Calculated properties

compound, symmetry, system, theory, remark, result
tungsten diselenide, -, "primary Se recoil, 2H polytype, bonded to 3 W, 150-atom cell at 0 K, at r2SCAN+rVV10's lattice, kicked about 3° off [0001], 47° from pointing at a bonded neighbour, on a line that passes 0.2 Å from the Se atom 3.3 Å ahead, one trajectory after a recoil of 42.8 eV", r²SCAN molecular dynamics, -, time of maximum potential energy 171.9 fs; recoil atom displacement at peak potential energy 2.55 Å; shortest Se-Se interatomic distance in the supercell during the trajectory 1.65 Å; Se–W distance of closest approach in the simulation cell 1.84 Å; shortest W-W interatomic distance in the supercell during the trajectory 2.27 Å
bare anatase TiO2(101) slab, -, "ordered monolayer of the carboxylic acid C7H5F9O2 (R-COOH → RCOO* + H*, R = 1H,1H,2H,2H-perfluorohexyl, H* on a surface anion)", r²SCAN+rVV10 on rev-vdW-DF2 geometries, "not checked against measurements; a small difference, which magnifies errors", "ΔE per added molecule (2.07 → 2.58 molecules/nm², ΔE < 0 favorable) -2.2 eV; ΔE per added molecule (2.58 → 3.45 molecules/nm², ΔE < 0 favorable) -1.6 eV"
gas-phase dissociation Fe(C2Me2)(CO)4 → Fe(CO)4 + MeC≡CMe, -, C2Me2: 2-butyne, B2GP-PLYP-D3(BJ)//ωB97X-D3(BJ), not checked against measurements; the double hybrid and the other functionals disagree; a ground state's spin is unsure; spin-contaminated, dissociation energy at 0 K 2.46 eV
monoclinic zirconia, -, "Nb–Ca complex (Nb_Zr–Ca_Zr), in its lowest form at each charge", r2SCAN meta-GGA, its two charges lie on unlike sites or axes; not checked against measurements, (−/2−) charge transition level above the VBM 3.61 eV; pressure coefficient of ε(-1/-2) − EV 15 meV/GPa; ∂(E_CBM − ε(-1/-2))/∂P -15 meV/GPa
a-InGaZnO (In:Ga:Zn = 2:1:3), -, "O atom (bonded to 3 In and 1 Zn at 1.96 to 2.40 Å), defect-free, quenched sample 6", r2SCAN meta-GGA, "such values missed their lab check; a learned potential made the glass; the sign means little, as η is near 1", ¹⁷O quadrupole coupling C_Q (eQV_zz/h) 2.30 MHz; asymmetry parameter of the nuclear quadrupole interaction 0.96
zircon-type ZrSiO4, -, "vacancy–vacancy complex (V_O–V_O), charge -3, spin 1/2, about C1 symmetry, nucleus: Zr with 6 O at 2.13 to 2.72 Å and 1 Zr at 3.09 Å, 3.09 Å from the atom with the most spin", r²SCAN on HSE06 geometries, not checked against measurements, ⁹¹Zr quadrupole coupling constant CQ -38.8 MHz
Hf(HF)(NH)F2* on Hf/N-terminated HfN(100), -, -, RPBE//rev-vdW-DF2, "the same calculation in rev-vdW-DF2 missed its lab check; some starts fell apart, so it may be short-lived", "formation energy relative to Hf(s), HF(g), NH3(g) and H2(g) -4.86 eV"
adsorbed cyclo[CH(SiCl2)CHCHCHCH] on TiSi2(131) in the C54 structure with Si/Ti termination (lattice axes ordered a < b < c), -, -, optB88-vdW//rev-vdW-DF2, "the same calculation in rev-vdW-DF2 missed its lab check; some starts fell apart, so it may be short-lived", "formation energy relative to HCl(g), SiH4(g), CH4(g) and H2(g) 1.47 eV"
O vacancy with added H and F near the interface of amorphous SiO2 on amorphous InGaZnO4, -, 1.2 Å into the amorphous InGaZnO4 from interface 2, HSE06 hybrid DFT, one site in one model, net spin magnetic moment in charge state +2 0.00 Bohr magnetons
near-interface V_O–F defect in the m-HfO2(001)/a-SiO2 stack, -, 0.2 Å into the monoclinic HfO2 from interface 1, HISS, one site in one model; the defect moves or rebonds away from this site; includes a wider rearrangement of the stack; not checked against measurements, "F binding energy at fixed charge state q = 0 (free-atom reference, positive = bound) 5.43 eV"
shorted metal-ferroelectric-metal structure of Pca2_1 Hf0.5Zr0.5O2(001) with O-terminated RuO2(100) as top and bottom electrodes, -, "8 cation planes thick, ordered alloy, rutile RuO2 strained to fit the film, abrupt single-domain model, polarization counted from cubic fluorite, with 1/2 H added for each outermost cation at its top interface", r²SCAN+rVV10, "not checked against measurements; an electrode reconstructed; sensitive to spin; such voltages were far off in lab checks, mostly with the wrong sign", Vbi at D = 0 (top electron barrier minus bottom) -0.19 V
hexagonal gallium nitride, P6_3mc, "magnesium on the gallium sublattice at a threading edge dislocation with b = 1/3⟨11-20⟩, Burgers vector 1/3⟨11-20⟩, line along [0001], glide plane (1-100), core structure: 8 ring, one defect per 10.4 Å of line", HSE06 on r²SCAN geometries, "the same calculation in r2SCAN missed its lab check in Si; the clean core has a lower form, which was corrected for", binding energy to the dislocation (positive = attractive) at a Fermi level 0.65 eV above the VBM 1.21 eV; binding energy to the dislocation (positive = attractive) at a Fermi level 2.84 eV above the VBM 1.11 eV
amorphous ternary oxide containing gallium and zinc in a mole ratio of 1 to 1, -, "Zn atom (bonded to 4 O; 4.00 Å from the defect) at an O vacancy (charge 0; the missing O was bonded to 2 Ga and 1 Zn; nearest metals Ga at 1.4 Å, Zn at 1.9 Å, Ga at 2.0 Å, Ga at 3.3 Å and Ga at 3.4 Å)", HSE06 on r²SCAN geometries, such values missed their lab check; a learned potential made the glass, nuclear quadrupole coupling constant C_Q of ⁶⁷Zn -14.2 MHz
an extra Al atom in amorphous Ge2As3Se5, -, "charge +1, Fermi level at mid-gap, mean over cells' lowest sites", r²SCAN+rVV10 on r²SCAN geometries, not checked against measurements; a learned potential made the glass; the guest binds to a flaw of the glass in some cells, insertion energy relative to bulk Al -1.10 eV; solution energy (atomic Al reference) -4.83 eV
interstitial O in the subsurface of Al-terminated NiAl(100), -, "the most weakly bound atom of an adsorbed layer of 10.6 O atoms/nm² (7 per cell), with the others left on the surface, most stable site 2.15 to 4.3 Å deep", RPBE on rescaled rev-vdW-DF2 geometries, "the same calculation in rev-vdW-DF2 missed its lab check on pure metals; the layer reconstructs the surface, and other reconstructions may be lower; a whole plane shifted sideways, so it may depend on the slab's size; metastable, as a structure with another adatom moved lies lower; reference state: metastable, as a structure with a displaced host atom lies lower", energy referenced to oxygen adsorbed on the surface 3.07 eV
Si•(O₂Si) dangling bond near the Si(111)/SiO2 boundary, -, "1.4 Å into the amorphous SiO2 from interface 1, total charge +1, reaction: Si-H + H in a bond of the channel → bare Si + H2", r2SCAN meta-GGA, one path at one site in one model; the reactants have a lower arrangement; only H's modes are counted; the same calculation in HSE06 missed its lab check, "ZPE correction to Ea,fwd with ordinary hydrogen (protium) -0.129 eV; ZPE(TS) − ZPE(initial state), D isotope -0.091 eV; ZPVE correction to the reverse reaction barrier with H -0.087 eV; ΔZPE‡_rev (D) -0.061 eV; zero-point vibrational energy (ZPVE) correction to the energy of reaction, with H -0.042 eV; zero-point energy contribution to ΔE of reaction, with deuterium -0.030 eV"
pre-reactive complex for gas-phase ligand exchange between TaH(CH3)2Cl2 and BH3 to form TaH2(CH3)Cl2 and BH2CH3, -, singlet, ωB97X-D3(BJ), -, ΔS with respect to the free reactants at 298 K and 1 bar -169.1 J/(mol K); bond length d_Ta–B of the additional bond between the two reacting species 2.26 Å; Mayer bond order of the extra tantalum–boron bond connecting the two reactant fragments 0.67; bond length d_Ta–H of the additional bond between the two reacting species 2.13 Å; Mayer bond order of the extra tantalum–hydrogen bond connecting the two reactant fragments 0.26; bond length d_H–B of the additional bond between the two reacting species 1.26 Å
C on O's site near the interface of amorphous Al2O3 on β-Ga2O3(-201), -, 0.8 Å into the β-Ga2O3 from interface 1, HISS, one site in one model; one charge is only metastable; the same calculation in HSE06 missed its lab check, (-1/-2) CTL referenced to the VBM of β-Ga2O3 6.01 eV
gaseous Ge(NH2)2, -, name: diamidogermanium, G0W0@ωB97X-D3(BJ)//ωB97X-D3(BJ), -, "ionisation energy of occupied level 7, counted from the highest, degenerate levels grouped 17.3 eV"
a-InGaZnO4 (cooling rate 270 K/ps), -, "O atom (of a hydroxyl; neighbours Ga at 1.85 Å (which has 4 O), Ga at 1.99 Å (5 O); H at 0.982 Å; 0.98 Å from the defect) at interstitial H (charge +1; as a hydroxyl; nearest metals Ga at 2.3 Å, Zn at 2.5 Å, Zn at 2.6 Å, Ga at 2.6 Å and Zn at 2.8 Å)", r²SCAN with half a core hole, such values missed their lab check; a learned potential made the glass; includes a lasting rearrangement of the glass, defect-induced shift of the same atom's O K-edge onset 2.10 eV; centre-of-gravity shift of the O K-edge absorption spectrum with respect to the same atom in the defect-free cell 1.24 eV
the reaction Al(CH3)2Cl* → Al(CH3)Cl* + CH3* on Al/Rh-terminated RhAl(110) precovered with 7.9 CH3 per nm², -, 1.01 nm² cell, harmonic transition-state theory on r²SCAN+rVV10//rev-vdW-DF2, "the same calculation in rev-vdW-DF2 missed its lab check on clean surfaces' barriers; may be too fast, as any rise to the separated fragments isn't counted", "log₁₀ of the forward rate constant kf (s⁻¹) at 200 °C -12.8; log₁₀ of the forward rate constant kf (s⁻¹) at 300 °C -8.9; log₁₀ of the forward rate constant kf (s⁻¹) at 400 °C -6.1; log10(reaction probability per collision from the gas) at 300 °C, site blocking by the layer ignored -20.3"
the gas-phase abstraction Pt(CH3)2(cod) + O → Pt(cyclo[CH2CH2CHCHCH2CHCHCH])(CH3)2 + OH, -, "cod: 1,5-cyclooctadiene", PBE0-D3(BJ)//ωB97X-D3(BJ), the same calculation in ωB97M-V missed its lab check on activation energies, activation enthalpy at 298 K relative to the separated reactants on the triplet surface -41.9 kJ mol⁻¹
Mo(110) (clean), -, "band of the C-O stretch of O bonded to C and Mo (one mode per cell) at the reacting site after the step W(CO)6 → W(CO)5* + CO*, 1.1 nm² cell", GGA-PBEsol, not checked against measurements; the product may have lower forms, IIR per cell (E ⊥ surface) 5.4 km/mol
"thermal ALD of NiSi on Ni/Si-terminated NiSi(010) (axes b < a < c) from Ni(PF3)4, then SiH3Cl", -, "doses: 10 Pa for 2 s then 100 Pa for 10 s, with 5 s purges", a mean-field microkinetic model on optB88-vdW//rev-vdW-DF2 (worse than guessing on published processes), "this model missed its lab check; no growth of NiSi; that may be false, as this functional puts deposition too far uphill", net growth per cycle (GPC) of Ni at 400 °C 0.00 atoms/nm²; net growth per cycle (GPC) of Si at 400 °C 0.00 atoms/nm²
amorphous ternary oxide containing indium and zinc in a mole ratio of 2 to 1, -, "O atom (bonded to 4 In; 3.72 Å from the defect) at an O vacancy (charge +2; the missing O was bonded to 3 In and 1 Zn; nearest metals Zn at 2.0 Å, In at 2.4 Å, In at 2.5 Å, In at 2.6 Å and In at 3.3 Å)", LAK on r²SCAN geometries, such values missed their lab check; a learned potential made the glass, ¹⁷O quadrupole coupling C_Q (eQV_zz/h) -3.10 MHz
gaseous Cu(PF3), -, name: (trifluorophosphine)copper, binary-encounter-Bethe (BEB) theory on G0W0 levels//ωB97X-D3(BJ), not checked against measurements, total electron impact ionisation cross-section at 50 eV 9.06 Å²; total electron impact ionisation cross-section at 70 eV 10.1 Å²; total electron impact ionisation cross-section at 100 eV 10.5 Å²; total electron impact ionisation cross-section at 200 eV 9.53 Å²; total electron impact ionisation cross-section at 500 eV 6.51 Å²; total electron impact ionisation cross-section at 1000 eV 4.25 Å²
amorphous ternary oxide containing indium and zinc in a mole ratio of 5 to 1, -, "O atom (bonded to 4 In at 2.13 to 2.23 Å) (the higher in coupling of 2 such), defect-free, quenched sample 3", HSE06 on r²SCAN geometries, such values missed their lab check; a learned potential made the glass, ¹⁷O quadrupole coupling C_Q (eQV_zz/h) 2.28 MHz
diamond cubic Si, Fd-3m, "Zn on Si's site next to interstitial Cr, charge 0, spin 2, about Cs symmetry, nucleus: Zn with 4 Si at 2.28 to 2.53 Å and 1 Cr at 2.45 Å, part of the defect, 2.45 Å from the atom with the most spin", r²SCAN on HSE06 geometries, -, CQ(⁶⁷Zn) -38.4 MHz; net unpaired spin inside the atomic Voronoi polyhedron -0.025 electrons
near-interface oxygen vacancy in a-La2O3/a-HfO2, -, "0.4 Å into the amorphous HfO2 from interface 2, at a site bonded to 3 Hf + 1 La", HSE06 hybrid DFT, one site in one model; the glass itself may hold the carrier; this method missed its lab check, "vertical charge transition level above the VBM of amorphous La2O3 (charge 0 → -1) 4.89 eV; E_relax after vertical transition (0 → -1) 0.74 eV; vertical charge transition level above the VBM of amorphous La2O3 (charge -1 → 0) 3.23 eV; E_relax after vertical transition (-1 → 0) 0.93 eV; offset ΔQ of the potential energy minima in the configuration coordinate diagram, 0/-1 3.9 amu^½ Å"
a-InGaZnO (In:Ga:Zn = 3:1:1), -, "Zn atom (bonded to 4 O at 1.93 to 2.01 Å), defect-free, quenched sample 7", r2SCAN meta-GGA, such values missed their lab check; a learned potential made the glass, nuclear quadrupole coupling constant C_Q of ⁶⁷Zn 13.4 MHz; asymmetry parameter of the nuclear quadrupole interaction 0.61
Mn interface diffusion at the Rh(111) ∥ β-Si3N4(0001) CSL interface, -, "matched at 25:3 surface cells, rotated by 30°, Si3N4 strained by 2% and 2%", GGA-PBEsol, the same calculation in r2SCAN missed its lab check; an idealized interface, migration barrier of the Mn_Rh–V_Rh complex in the [-101] direction 2.33 eV; migration barrier of the Mn_Rh–V_Rh complex in the [1-21] direction 2.33 eV; manganese interstitial or interstitialcy migration barrier in the [-101] direction 2.32 eV; manganese interstitial or interstitialcy migration barrier in the [1-21] direction 2.32 eV
luzonite-type Ga3AlAs4, -, "Al-site Pt (Pt_Al), an ordered alloy, in the growth that favours it most, with chemical potentials relative to the elements of -1.24 eV for Pt and -0.98 eV for Al", r²SCAN with HSE06 band edges, the defect may not keep this charge in a larger cell; not checked against measurements, charge-state +3 formation energy (EF at the VB maximum) 2.63 eV